Simulation summary

DFT-HSE06 predicts that Li on Al's site in wurtzite AlN [P63mc] (charge 0, spin 1, about Cs symmetry, nucleus: Li with 4 N at 1.90 to 2.29 Å, part of the defect, 2.2 Å from the atom with the most spin) has a smallest-magnitude principal value of the ⁷Li hyperfine tensor of -6.36 MHz, a ⁷Li A-tensor eigenvalue with the second-largest absolute value of -7.52 MHz and a largest-magnitude principal value of the ⁷Li hyperfine tensor of -11.4 MHz.
DFT-HSE06 predicts that Li on Ga's site next to Si on Ga's site in beta-Ga2O3 [C2/m] (charge 0, spin 1/2, on the Ga site with 4 O at a mean 1.84 Å and the Ga site with 4 O at a mean 1.84 Å, about C1 symmetry, nucleus: Li with 4 O at 1.86 to 1.99 Å, part of the defect, 1.99 Å from the atom with the most spin) has a smallest-magnitude principal value of the ⁷Li hyperfine tensor of 2.38 MHz, a ⁷Li A-tensor eigenvalue with the second-largest absolute value of -5.28 MHz and a largest-magnitude principal value of the ⁷Li hyperfine tensor of -6.11 MHz.
DFT-HSE06 gives a pair made of a tin atom occupying a gallium lattice site and a lithium atom occupying a zinc lattice site in indium gallium zinc oxide [P2/m, no. 10] (Ga and Zn ordered in rows, charge +1, spin 1/2, about C1 symmetry, nucleus: Li with 4 O at 1.91 to 2.14 Å, part of the defect, 2.14 Å from the atom with the most spin) a smallest-magnitude principal value of the ⁷Li hyperfine tensor of 1.72 MHz, a ⁷Li A-tensor eigenvalue with the second-largest absolute value of -4.32 MHz and a largest-magnitude principal value of the ⁷Li hyperfine tensor of -5.17 MHz.